First-principles data

Within r2SCAN+rVV10, Sb2O2S [P2_1/m] is found to have a calculated minimum vertical gap between the valence and conduction bands of 2.48 eV and a calculated band-gap energy (incl. SOC) of 2.38 eV. KH2PO3S [Cm] was studied in HSE06, where its calculated minimum vertical gap between the valence and conduction bands equals 6.05 eV and its calculated band-gap energy (incl. SOC) equals 5.98 eV. CaSb3F15 [P2_12_12_1] was studied in HSE06, where its calculated minimum vertical gap between the valence and conduction bands equals 5.86 eV, its calculated band-gap energy (incl. SOC) equals 5.84 eV and its calculated minimum vertical band gap in the presence of SOC equals 5.85 eV. K2ZnSn2Se6 [P4/ncc] was studied in HSE06, where its calculated minimum vertical gap between the valence and conduction bands equals 2.54 eV, its calculated band-gap energy (incl. SOC) equals 2.42 eV and its calculated minimum vertical band gap in the presence of SOC equals 2.42 eV. In experiments on K2ZnSn2Se6 (tetragonal), the band gap is 1.71 eV. InBiTe2 [R3m] was studied in HSE06, where its calculated minimum vertical gap between the valence and conduction bands equals 0.34 eV and its calculated band-gap energy (incl. SOC) equals 0.00 eV. Within HSE06, PuHgTl2S4 [P2/m] is found to have a calculated minimum vertical gap between the valence and conduction bands of 0.87 eV. CsSrI3 [Cmcm] was studied in HSE06, where its calculated minimum vertical gap between the valence and conduction bands equals 4.91 eV, its calculated band-gap energy (incl. SOC) equals 4.43 eV and its calculated minimum vertical band gap in the presence of SOC equals 4.63 eV. SnPuKS3 [P2_1/m] was studied in HSE06, where its calculated minimum vertical gap between the valence and conduction bands equals 1.75 eV. Fr3PoF8 [I-42m] was studied in HSE06, where its calculated minimum vertical gap between the valence and conduction bands equals 2.36 eV. FeYO3 [P6_3/mmc] was studied in HSE06, where its calculated minimum vertical gap between the valence and conduction bands equals 3.09 eV. In experiments on FeYO3 (Pnma), the band gap is 2.58 eV. Within r2SCAN+rVV10, PdAsF6Br [P1] is found to have a calculated minimum vertical gap between the valence and conduction bands of 0.45 eV. Within HSE06, MnBi3O7 [Pm] is found to have a calculated minimum vertical gap between the valence and conduction bands of 1.23 eV and a calculated band-gap energy (incl. SOC) of 1.23 eV. Within HSE06, Li2In2TeSe3 [C2] is found to have a calculated minimum vertical gap between the valence and conduction bands of 2.40 eV, a calculated band-gap energy (incl. SOC) of 2.25 eV and a calculated minimum vertical band gap in the presence of SOC of 2.25 eV. Within HSE06, Sr2Nb2O7 [Cmcm] is found to have a calculated minimum vertical gap between the valence and conduction bands of 3.82 eV and a calculated band-gap energy (incl. SOC) of 3.81 eV. Experiment gives Sr2Nb2O7 ((110) layered perovskite, Cmc21) a band gap of 4.1 eV. Experiment gives Sr2Nb2O7 (layered perovskite, Cmc21) a band gap of 3.9 eV. Within HSE06, RbK4Pu3O12 [Im-3m] is found to have a calculated minimum vertical gap between the valence and conduction bands of 2.51 eV. LiRbBr2 [Cmcm] was studied in HSE06, where its calculated minimum vertical gap between the valence and conduction bands equals 5.57 eV and its calculated band-gap energy (incl. SOC) equals 5.48 eV. Within HSE06, BaSr2ZrO5 [Immm] is found to have a calculated minimum vertical gap between the valence and conduction bands of 4.60 eV and a calculated band-gap energy (incl. SOC) of 4.58 eV. C16H18N2O [P-1] was studied in HSE06, where its calculated minimum vertical gap between the valence and conduction bands equals 3.75 eV and its calculated band-gap energy (incl. SOC) equals 3.75 eV. Pd2CsS3 [R-3m] was studied in HSE06, where its calculated minimum vertical gap between the valence and conduction bands equals 1.81 eV and its calculated band-gap energy (incl. SOC) equals 1.76 eV. Zn2CdMgS4 [I-42m] was studied in GW (G0W0 from r2SCAN), where its calculated minimum vertical gap between the valence and conduction bands equals 3.67 eV, its QP weight at the VBM equals 0.78, its Z(CBM) equals 0.81, its calculated band-gap energy (incl. SOC) equals 3.65 eV and its calculated minimum vertical band gap in the presence of SOC equals 3.65 eV. Within r2SCAN, Nb2BaLi2O7 [C2/m] is found to have a calculated minimum vertical gap between the valence and conduction bands of 2.68 eV. ScYBr3 [C2/m] was studied in r2SCAN+rVV10, where its calculated minimum vertical gap between the valence and conduction bands equals 0.90 eV. Tl2Na3I5 [R-3m] was studied in r2SCAN+rVV10, where its calculated minimum vertical gap between the valence and conduction bands equals 3.30 eV and its calculated band-gap energy (incl. SOC) equals 2.75 eV. Within GW (G0W0 from r2SCAN), Zn2Si2As3P [C2] is found to have a calculated minimum vertical gap between the valence and conduction bands of 1.95 eV, a QP weight at the VBM of 0.78, a Z(CBM) of 0.80, a calculated band-gap energy (incl. SOC) of 1.90 eV and a calculated minimum vertical band gap in the presence of SOC of 1.90 eV.